With r²SCAN on HSE06 geometries, we obtain for a substitutional Be impurity at the Si site adjacent to a substitutional vanadium impurity at the Si site in 4H-SiC (4H polytype, charge 0, spin 1/2, on the hexagonal site of Si and the quasi-cubic site of Si, about C1 symmetry, nucleus: Si with 4 C at 1.86 to 1.90 Å, 1.86 Å from the atom with the most spin, the highest in isotropic coupling's size of 3 such) a site spin magnetisation (Voronoi-cell integration) of 0.004 electrons.
Calculations on Lu on Hf's site next to Y on Hf's site in monoclinic HfO2 (P21/c) (charge -1, spin 1/2, about C1 symmetry, nucleus: Hf with 7 O at 2.04 to 2.26 Å, 3.91 Å from the atom with the most spin) with DD-PBE0 on HSE06 geometries (remark: this charge is never the stable one) yield a site spin magnetisation (Voronoi-cell integration) of -0.001 electrons.